Relaxed structures from a DFT study of Cr at the Σ19 (116)[1-10] symmetric tilt grain boundary in bcc Mo

They can include metastable forms and reference structures, such as a clean host or a free molecule. Learned potentials proposed many of the starting structures, and made any amorphous part.

A slab (CrMo107, net moment 3.9 μB), relaxed in r2SCAN with the first 14 atoms held:
108
Lattice="4.4559 6.867 0 -4.4559 6.867 0 0 0 39.98" pbc="T T F"
Mo -1.113 6.954 18.646
Mo 3.343 6.954 18.646
Mo 1.115 4.88 19.193
Mo 1.115 11.747 19.193
Mo -1.113 2.616 19.312
Mo -1.113 9.483 19.312
Mo 1.115 2.745 20.704
Mo -1.113 4.949 20.741
Mo 1.115 9.612 20.704
Mo -1.113 11.816 20.741
Mo -3.341 7.062 21.288
Mo 1.115 7.062 21.288
Mo -1.113 2.389 22.086
Mo -1.113 9.256 22.086
Cr -1.113 10.937 6.353
Mo -1.113 4.138 6.499
Mo 1.193 2.028 6.984
Mo 1.037 8.895 6.984
Mo -1.113 6.506 7.437
Mo 3.343 6.603 7.471
Mo 1.08 4.412 7.822
Mo 1.151 11.279 7.822
Mo -1.113 2.294 8.278
Mo -1.113 9.133 8.318
Mo -3.355 6.997 8.811
Mo 1.129 6.997 8.811
Mo -1.113 11.712 9.326
Mo -1.113 4.839 9.386
Mo 1.11 2.667 9.902
Mo 1.12 9.534 9.902
Mo -1.113 7.354 10.4
Mo 3.343 7.365 10.42
Mo -3.348 5.191 10.893
Mo 1.122 5.191 10.893
Mo -1.113 3.005 11.395
Mo -1.113 9.88 11.393
Mo -3.338 7.707 11.908
Mo 1.112 7.707 11.908
Mo -1.113 5.541 12.434
Mo 3.343 5.55 12.419
Mo 1.117 3.384 12.955
Mo 1.113 10.251 12.955
Mo -1.113 8.074 13.434
Mo 3.343 8.078 13.447
Mo -3.341 5.918 13.979
Mo 1.115 5.918 13.979
Mo -1.113 3.743 14.468
Mo -1.113 10.609 14.469
Mo -3.341 8.432 14.959
Mo 1.115 8.432 14.959
Mo -1.113 6.266 15.509
Mo 3.343 6.263 15.506
Mo 1.115 4.111 16.024
Mo 1.115 10.978 16.024
Mo -1.113 8.768 16.446
Mo -1.113 1.9 16.451
Mo -3.341 6.628 17.091
Mo 1.115 6.627 17.091
Mo -1.113 4.501 17.546
Mo -1.113 11.367 17.545
Mo 1.116 2.259 17.933
Mo 1.114 9.126 17.933
Mo 1.115 4.636 22.432
Mo 1.115 11.503 22.432
Mo -1.113 6.748 22.876
Mo 3.343 6.748 22.875
Mo 1.115 2.021 23.544
Mo 1.115 8.888 23.544
Mo -1.113 4.237 23.961
Mo -1.113 11.104 23.96
Mo -3.341 6.386 24.46
Mo 1.115 6.386 24.46
Mo -1.113 8.545 25.034
Mo 3.343 8.546 25.034
Mo 1.115 3.864 25.513
Mo 1.115 10.731 25.513
Mo -1.113 6.035 26.004
Mo 3.343 6.035 26.004
Mo -3.341 8.193 26.545
Mo 1.115 8.193 26.545
Mo -1.113 3.506 27.029
Mo -1.113 10.373 27.028
Mo -3.341 5.667 27.539
Mo 1.115 5.667 27.539
Mo -1.113 7.827 28.076
Mo 3.343 7.827 28.076
Mo 1.115 3.128 28.585
Mo 1.115 9.995 28.585
Mo -1.113 5.306 29.097
Mo 3.343 5.306 29.097
Mo -3.341 7.478 29.575
Mo 1.115 7.478 29.575
Mo -1.113 2.79 30.085
Mo -1.113 9.657 30.085
Mo 1.115 4.957 30.584
Mo 1.115 11.824 30.584
Mo -1.113 7.117 31.167
Mo 3.343 7.117 31.167
Mo 1.115 2.429 31.706
Mo 1.115 9.296 31.706
Mo -1.113 4.549 32.185
Mo -1.113 11.416 32.185
Mo -3.341 6.638 32.557
Mo 1.115 6.638 32.557
Mo -1.113 2.054 32.983
Mo -1.113 8.921 32.983
Mo 1.116 4.292 33.481
Mo 1.116 11.159 33.481

A slab (CrMo107, net moment 3.9 μB), relaxed in r2SCAN with the first 14 atoms held:
108
Lattice="4.4559 6.867 0 -4.4559 6.867 0 0 0 39.98" pbc="T T F"
Mo -1.113 6.954 18.646
Mo 3.343 6.954 18.646
Mo 1.115 4.88 19.193
Mo 1.115 11.747 19.193
Mo -1.113 2.616 19.312
Mo -1.113 9.483 19.312
Mo 1.115 2.745 20.704
Mo -1.113 4.949 20.741
Mo 1.115 9.612 20.704
Mo -1.113 11.816 20.741
Mo -3.341 7.062 21.288
Mo 1.115 7.062 21.288
Mo -1.113 2.389 22.086
Mo -1.113 9.256 22.086
Mo -1.113 4.169 6.501
Mo -1.113 11.036 6.501
Mo 1.115 1.925 7
Mo 1.115 8.791 7
Mo -1.113 6.515 7.424
Mo 3.343 6.515 7.424
Mo 1.115 4.425 7.796
Mo 1.115 11.292 7.796
Mo -1.113 2.307 8.276
Mo -1.113 9.173 8.276
Mo -3.341 6.994 8.816
Mo 1.115 6.994 8.816
Mo -1.113 4.835 9.398
Mo -1.113 11.701 9.397
Mo 1.115 2.667 9.898
Mo 1.115 9.534 9.898
Mo -1.113 7.355 10.407
Mo 3.343 7.355 10.406
Mo -3.341 5.183 10.885
Mo 1.115 5.183 10.885
Mo -1.113 3.004 11.396
Mo -1.113 9.871 11.396
Mo -3.341 7.704 11.908
Mo 1.115 7.704 11.908
Mo -1.113 5.543 12.441
Mo 3.343 5.543 12.44
Mo 1.115 3.382 12.954
Mo 1.115 10.249 12.954
Mo -1.113 8.071 13.437
Mo 3.343 8.07 13.437
Mo -3.341 5.913 13.975
Mo 1.115 5.913 13.975
Mo -1.113 3.74 14.47
Mo -1.113 10.607 14.47
Mo -3.341 8.427 14.959
Mo 1.115 8.427 14.959
Mo -1.113 6.262 15.511
Mo 3.343 6.262 15.511
Mo 1.115 4.109 16.024
Mo 1.115 10.976 16.024
Mo -1.113 1.898 16.448
Mo -1.113 8.764 16.449
Mo -3.341 6.626 17.088
Mo 1.115 6.626 17.088
Mo -1.113 4.5 17.548
Mo -1.113 11.367 17.548
Mo 1.115 2.258 17.933
Mo 1.115 9.124 17.933
Mo 1.115 4.638 22.429
Mo 1.115 11.505 22.429
Mo -1.113 6.748 22.876
Mo 3.343 6.748 22.875
Mo 1.115 2.021 23.543
Mo 1.115 8.888 23.543
Mo -1.113 4.236 23.959
Mo -1.113 11.102 23.962
Mo -3.341 6.386 24.46
Mo 1.116 6.386 24.46
Mo -1.113 8.547 25.032
Mo 3.343 8.546 25.036
Mo 1.116 3.864 25.506
Mo 1.114 10.731 25.506
Mo -1.113 6.037 26.005
Mo 3.343 6.037 26.002
Mo -3.34 8.195 26.541
Mo 1.114 8.195 26.541
Mo -1.113 3.503 27.03
Mo -1.113 10.367 27.043
Mo -3.34 5.669 27.54
Mo 1.114 5.669 27.54
Mo -1.113 7.824 28.072
Mo 3.343 7.826 28.08
Mo 1.122 3.128 28.575
Mo 1.109 9.995 28.575
Mo -1.113 5.303 29.089
Mo 3.343 5.302 29.088
Mo -3.343 7.478 29.571
Mo 1.117 7.478 29.571
Mo -1.113 2.801 30.084
Mo -1.113 9.635 30.131
Mo 1.116 4.96 30.584
Mo 1.114 11.827 30.585
Mo -1.113 7.084 31.154
Mo 3.343 7.108 31.166
Mo 1.089 2.432 31.679
Mo 1.141 9.299 31.679
Mo -1.113 11.452 32.142
Mo -1.113 4.549 32.187
Mo -3.331 6.656 32.547
Mo 1.106 6.656 32.547
Mo -1.113 2.105 32.981
Cr -1.113 8.897 33.193
Mo 1.065 11.103 33.45
Mo 1.165 4.236 33.45

A slab (CrMo107), relaxed in r2SCAN with the first 14 atoms held:
108
Lattice="4.4559 6.867 0 -4.4559 6.867 0 0 0 39.98" pbc="T T F"
Mo -1.113 6.954 18.646
Mo 3.343 6.954 18.646
Mo 1.115 4.88 19.193
Mo 1.115 11.747 19.193
Mo -1.113 2.616 19.312
Mo -1.113 9.483 19.312
Mo 1.115 2.745 20.704
Mo -1.113 4.949 20.741
Mo 1.115 9.612 20.704
Mo -1.113 11.816 20.741
Mo -3.341 7.062 21.288
Mo 1.115 7.062 21.288
Mo -1.113 2.389 22.086
Mo -1.113 9.256 22.086
Mo -1.112 4.165 6.501
Mo -1.112 11.032 6.501
Mo 1.115 1.92 7
Mo 1.116 8.787 7
Mo -1.112 6.511 7.424
Mo 3.344 6.511 7.424
Mo 1.116 4.421 7.796
Mo 1.115 11.288 7.796
Mo -1.112 2.303 8.276
Mo -1.112 9.17 8.276
Mo -3.34 6.99 8.816
Mo 1.115 6.99 8.816
Mo -1.112 4.831 9.397
Mo -1.112 11.698 9.397
Mo 1.115 2.664 9.897
Mo 1.115 9.53 9.897
Mo -1.112 7.351 10.406
Mo 3.343 7.351 10.406
Mo -3.34 5.18 10.884
Mo 1.115 5.18 10.884
Mo -1.112 3.001 11.396
Mo -1.112 9.868 11.396
Mo -3.34 7.701 11.908
Mo 1.115 7.701 11.908
Mo -1.112 5.54 12.44
Mo 3.343 5.54 12.44
Mo 1.115 3.379 12.954
Mo 1.116 10.246 12.954
Mo -1.113 8.068 13.437
Mo 3.343 8.068 13.436
Mo -3.34 5.91 13.975
Mo 1.115 5.91 13.975
Mo -1.113 3.738 14.47
Mo -1.113 10.605 14.47
Mo -3.341 8.425 14.959
Mo 1.115 8.425 14.959
Mo -1.113 6.26 15.511
Mo 3.343 6.26 15.511
Mo 1.115 4.107 16.023
Mo 1.115 10.974 16.023
Mo -1.113 1.896 16.449
Mo -1.113 8.763 16.449
Mo -3.341 6.624 17.087
Mo 1.115 6.624 17.087
Mo -1.113 4.499 17.547
Mo -1.113 11.365 17.548
Mo 1.115 2.256 17.934
Mo 1.115 9.123 17.934
Mo 1.115 4.637 22.432
Mo 1.115 11.504 22.432
Mo -1.113 6.747 22.877
Mo 3.343 6.748 22.877
Mo 1.116 2.021 23.545
Mo 1.114 8.888 23.545
Mo -1.113 4.237 23.962
Mo -1.113 11.104 23.963
Mo -3.341 6.386 24.459
Mo 1.115 6.386 24.459
Mo -1.113 8.546 25.033
Mo 3.343 8.546 25.032
Mo 1.115 3.865 25.511
Mo 1.115 10.732 25.511
Mo -1.113 6.036 26.002
Mo 3.343 6.036 26.004
Mo -3.342 8.196 26.547
Mo 1.116 8.197 26.547
Mo -1.113 3.508 27.031
Mo -1.113 10.372 27.038
Mo -3.342 5.67 27.536
Mo 1.116 5.67 27.536
Mo -1.113 7.822 28.079
Mo 3.343 7.83 28.074
Mo 1.12 3.131 28.584
Mo 1.109 9.998 28.584
Mo -1.113 5.301 29.089
Mo 3.343 5.304 29.103
Mo -3.329 7.473 29.577
Mo 1.102 7.473 29.577
Mo -1.113 2.801 30.088
Mo -1.113 9.636 30.119
Mo 1.102 4.971 30.565
Mo 1.127 11.838 30.565
Cr -1.113 7.111 31.068
Mo 3.342 7.128 31.151
Mo 1.118 2.441 31.691
Mo 1.111 9.308 31.69
Mo -1.114 4.612 32.176
Mo -1.114 11.443 32.182
Mo -3.311 6.705 32.54
Mo 1.083 6.705 32.54
Mo -1.114 8.474 32.904
Mo -1.113 1.989 32.961
Mo 1.129 4.324 33.446
Mo 1.1 11.19 33.446

A slab (CrMo107, net moment 0.2 μB), relaxed in r2SCAN with the first 14 atoms held:
108
Lattice="4.4559 6.867 0 -4.4559 6.867 0 0 0 39.98" pbc="T T F"
Mo -1.113 6.954 18.646
Mo 3.343 6.954 18.646
Mo 1.115 4.88 19.193
Mo 1.115 11.747 19.193
Mo -1.113 2.616 19.312
Mo -1.113 9.483 19.312
Mo 1.115 2.745 20.704
Mo -1.113 4.949 20.741
Mo 1.115 9.612 20.704
Mo -1.113 11.816 20.741
Mo -3.341 7.062 21.288
Mo 1.115 7.062 21.288
Mo -1.113 2.389 22.086
Mo -1.113 9.256 22.086
Mo -1.113 4.171 6.5
Mo -1.113 11.038 6.5
Mo 1.115 1.927 6.999
Mo 1.115 8.794 6.999
Mo -1.113 6.516 7.423
Mo 3.343 6.516 7.423
Mo 1.115 4.427 7.795
Mo 1.115 11.294 7.795
Mo -1.113 2.308 8.275
Mo -1.113 9.175 8.275
Mo -3.341 6.996 8.816
Mo 1.115 6.996 8.816
Mo -1.113 4.836 9.397
Mo -1.113 11.703 9.397
Mo 1.115 2.669 9.897
Mo 1.115 9.536 9.897
Mo -1.113 7.356 10.406
Mo 3.343 7.356 10.406
Mo -3.341 5.185 10.884
Mo 1.115 5.184 10.884
Mo -1.113 3.006 11.396
Mo -1.113 9.873 11.396
Mo -3.341 7.705 11.907
Mo 1.115 7.705 11.907
Mo -1.113 5.544 12.44
Mo 3.343 5.544 12.44
Mo 1.115 3.383 12.954
Mo 1.115 10.25 12.954
Mo -1.113 8.072 13.436
Mo 3.343 8.072 13.436
Mo -3.341 5.914 13.975
Mo 1.115 5.914 13.975
Mo -1.113 3.741 14.47
Mo -1.113 10.608 14.47
Mo -3.341 8.428 14.959
Mo 1.115 8.428 14.959
Mo -1.113 6.263 15.511
Mo 3.343 6.263 15.511
Mo 1.115 4.11 16.023
Mo 1.115 10.976 16.023
Mo -1.113 1.898 16.448
Mo -1.113 8.765 16.448
Mo -3.341 6.626 17.087
Mo 1.115 6.626 17.087
Mo -1.113 4.5 17.547
Mo -1.113 11.367 17.547
Mo 1.115 2.258 17.933
Mo 1.115 9.125 17.933
Mo 1.115 4.636 22.433
Mo 1.115 11.504 22.433
Mo -1.113 6.748 22.875
Mo 3.343 6.748 22.875
Mo 1.115 2.022 23.544
Mo 1.115 8.888 23.545
Mo -1.113 4.238 23.96
Mo -1.113 11.105 23.96
Mo -3.341 6.387 24.46
Mo 1.115 6.386 24.464
Mo -1.113 8.546 25.033
Mo 3.343 8.546 25.033
Mo 1.115 3.863 25.514
Mo 1.115 10.732 25.511
Mo -1.113 6.036 26.004
Mo 3.343 6.035 26.004
Mo -3.341 8.193 26.543
Mo 1.115 8.193 26.546
Mo -1.111 3.508 27.027
Mo -1.115 10.375 27.027
Mo -3.341 5.667 27.535
Mo 1.115 5.662 27.553
Mo -1.112 7.826 28.071
Mo 3.342 7.826 28.071
Mo 1.115 3.143 28.595
Mo 1.115 9.998 28.579
Mo -1.089 5.303 29.099
Mo 3.319 5.303 29.099
Mo -3.341 7.475 29.561
Mo 1.115 7.459 29.574
Mo -1.103 2.799 30.07
Mo -1.123 9.666 30.07
Cr 1.115 4.972 30.561
Mo 1.115 11.823 30.565
Mo -1.108 7.108 31.145
Mo 3.338 7.107 31.145
Mo 1.115 2.445 31.668
Mo 1.115 9.294 31.692
Mo -1.1 4.549 32.142
Mo -1.126 11.416 32.143
Mo -3.341 6.622 32.535
Mo 1.115 6.598 32.486
Mo -1.108 2.05 32.954
Mo -1.118 8.917 32.954
Mo 1.114 4.292 33.416
Mo 1.115 11.163 33.457

A slab (CrMo107), relaxed in r2SCAN with the first 14 atoms held:
108
Lattice="4.4559 6.867 0 -4.4559 6.867 0 0 0 39.98" pbc="T T F"
Mo -1.113 6.954 18.646
Mo 3.343 6.954 18.646
Mo 1.115 4.88 19.193
Mo 1.115 11.747 19.193
Mo -1.113 2.616 19.312
Mo -1.113 9.483 19.312
Mo 1.115 2.745 20.704
Mo -1.113 4.949 20.741
Mo 1.115 9.612 20.704
Mo -1.113 11.816 20.741
Mo -3.341 7.062 21.288
Mo 1.115 7.062 21.288
Mo -1.113 2.389 22.086
Mo -1.113 9.256 22.086
Mo -1.113 4.173 6.501
Mo -1.113 11.04 6.501
Mo 1.115 1.928 6.999
Mo 1.115 8.795 6.999
Mo -1.113 6.519 7.423
Mo 3.343 6.519 7.423
Mo 1.115 4.428 7.796
Mo 1.115 11.295 7.796
Mo -1.113 2.309 8.276
Mo -1.113 9.176 8.276
Mo -3.341 6.997 8.816
Mo 1.115 6.997 8.816
Mo -1.113 4.837 9.397
Mo -1.113 11.704 9.398
Mo 1.115 2.669 9.897
Mo 1.115 9.536 9.897
Mo -1.113 7.357 10.406
Mo 3.343 7.357 10.406
Mo -3.341 5.185 10.884
Mo 1.115 5.185 10.884
Mo -1.113 3.006 11.396
Mo -1.113 9.873 11.396
Mo -3.341 7.706 11.908
Mo 1.115 7.705 11.908
Mo -1.113 5.545 12.44
Mo 3.343 5.545 12.44
Mo 1.115 3.384 12.954
Mo 1.115 10.251 12.954
Mo -1.113 8.072 13.436
Mo 3.343 8.072 13.436
Mo -3.341 5.914 13.975
Mo 1.115 5.914 13.975
Mo -1.113 3.741 14.47
Mo -1.113 10.608 14.47
Mo -3.341 8.429 14.959
Mo 1.115 8.429 14.959
Mo -1.113 6.264 15.511
Mo 3.343 6.263 15.511
Mo 1.115 4.11 16.024
Mo 1.115 10.977 16.023
Mo -1.113 1.899 16.448
Mo -1.113 8.766 16.448
Mo -3.341 6.627 17.088
Mo 1.115 6.627 17.088
Mo -1.113 4.501 17.548
Mo -1.113 11.368 17.548
Mo 1.115 2.258 17.933
Mo 1.115 9.125 17.933
Mo 1.115 4.636 22.431
Mo 1.115 11.504 22.431
Mo -1.112 6.749 22.872
Mo 3.343 6.749 22.872
Mo 1.115 2.022 23.544
Mo 1.116 8.889 23.541
Mo -1.112 4.236 23.96
Mo -1.113 11.103 23.959
Mo -3.34 6.387 24.461
Mo 1.116 6.386 24.463
Mo -1.113 8.546 25.035
Mo 3.345 8.546 25.035
Mo 1.116 3.865 25.509
Mo 1.116 10.729 25.511
Mo -1.112 6.036 26
Mo 3.343 6.036 26
Mo -3.34 8.193 26.541
Mo 1.116 8.193 26.536
Mo -1.113 3.504 27.031
Mo -1.111 10.371 27.031
Mo -3.34 5.669 27.544
Mo 1.116 5.672 27.551
Mo -1.111 7.825 28.073
Mo 3.344 7.825 28.073
Mo 1.116 3.126 28.584
Mo 1.116 9.992 28.588
Mo -1.112 5.306 29.083
Mo 3.345 5.306 29.083
Mo -3.34 7.474 29.571
Mo 1.116 7.471 29.559
Mo -1.104 2.775 30.092
Mo -1.119 9.642 30.092
Mo 1.116 4.957 30.618
Mo 1.116 11.829 30.598
Mo -1.12 7.111 31.157
Mo 3.353 7.11 31.157
Cr 1.116 2.413 31.588
Mo 1.117 9.244 31.699
Mo -1.144 4.542 32.132
Mo -1.079 11.409 32.132
Mo -3.34 6.705 32.526
Mo 1.117 6.655 32.518
Mo -0.927 2.223 33.007
Mo -1.295 9.09 33.007
Mo 1.117 3.909 33.39
Mo 1.117 10.956 33.458

A slab (CrMo107, net moment 3.3 μB), relaxed in r2SCAN with the first 14 atoms held:
108
Lattice="4.4559 6.867 0 -4.4559 6.867 0 0 0 39.98" pbc="T T F"
Mo -1.113 6.954 18.646
Mo 3.343 6.954 18.646
Mo 1.115 4.88 19.193
Mo 1.115 11.747 19.193
Mo -1.113 2.616 19.312
Mo -1.113 9.483 19.312
Mo 1.115 2.745 20.704
Mo -1.113 4.949 20.741
Mo 1.115 9.612 20.704
Mo -1.113 11.816 20.741
Mo -3.341 7.062 21.288
Mo 1.115 7.062 21.288
Mo -1.113 2.389 22.086
Mo -1.113 9.256 22.086
Mo -1.113 4.172 6.501
Mo -1.113 11.039 6.501
Mo 1.115 1.927 6.999
Mo 1.115 8.794 6.999
Mo -1.113 6.517 7.424
Mo 3.343 6.517 7.424
Mo 1.115 4.427 7.796
Mo 1.115 11.294 7.796
Mo -1.113 2.309 8.276
Mo -1.113 9.176 8.276
Mo -3.341 6.997 8.816
Mo 1.115 6.997 8.816
Mo -1.113 4.837 9.397
Mo -1.113 11.704 9.397
Mo 1.115 2.669 9.897
Mo 1.115 9.536 9.897
Mo -1.113 7.357 10.406
Mo 3.343 7.357 10.406
Mo -3.341 5.185 10.884
Mo 1.115 5.185 10.884
Mo -1.113 3.007 11.396
Mo -1.113 9.874 11.396
Mo -3.341 7.706 11.908
Mo 1.115 7.706 11.908
Mo -1.113 5.545 12.44
Mo 3.343 5.545 12.44
Mo 1.115 3.384 12.954
Mo 1.115 10.251 12.954
Mo -1.113 8.072 13.436
Mo 3.343 8.072 13.436
Mo -3.341 5.914 13.975
Mo 1.115 5.914 13.975
Mo -1.113 3.741 14.47
Mo -1.113 10.608 14.47
Mo -3.341 8.429 14.959
Mo 1.115 8.429 14.959
Mo -1.113 6.263 15.511
Mo 3.343 6.263 15.511
Mo 1.115 4.11 16.023
Mo 1.115 10.977 16.024
Mo -1.113 1.899 16.448
Mo -1.113 8.766 16.448
Mo -3.341 6.626 17.088
Mo 1.115 6.627 17.088
Mo -1.113 4.5 17.548
Mo -1.113 11.367 17.548
Mo 1.115 2.259 17.934
Mo 1.115 9.126 17.934
Mo 1.115 4.637 22.434
Mo 1.115 11.504 22.431
Mo -1.113 6.749 22.876
Mo 3.343 6.749 22.876
Mo 1.115 2.022 23.543
Mo 1.115 8.889 23.547
Mo -1.112 4.238 23.96
Mo -1.114 11.105 23.96
Mo -3.341 6.386 24.466
Mo 1.115 6.388 24.459
Mo -1.112 8.546 25.029
Mo 3.342 8.546 25.029
Mo 1.115 3.862 25.517
Mo 1.115 10.729 25.512
Mo -1.11 6.036 26.003
Mo 3.34 6.035 26.003
Mo -3.341 8.192 26.54
Mo 1.115 8.192 26.557
Mo -1.112 3.511 27.028
Mo -1.113 10.378 27.028
Mo 1.115 5.671 27.538
Mo -3.341 5.672 27.552
Mo -1.108 7.829 28.067
Mo 3.338 7.829 28.067
Mo 1.115 3.133 28.583
Mo 1.115 9.998 28.579
Mo -1.107 5.307 29.098
Mo 3.337 5.307 29.098
Mo -3.341 7.47 29.563
Mo 1.115 7.461 29.614
Mo -1.119 2.79 30.081
Mo -1.106 9.657 30.081
Mo 1.115 4.947 30.592
Mo 1.115 11.827 30.594
Mo -1.131 7.127 31.147
Mo 3.361 7.127 31.147
Mo 1.115 2.388 31.685
Mo 1.115 9.325 31.675
Mo -1.069 4.558 32.179
Mo -1.157 11.425 32.179
Mo -3.341 6.607 32.552
Cr 1.115 6.703 32.695
Mo -1.122 2.083 32.977
Mo -1.104 8.95 32.977
Mo 1.115 4.021 33.482
Mo 1.115 11.139 33.461
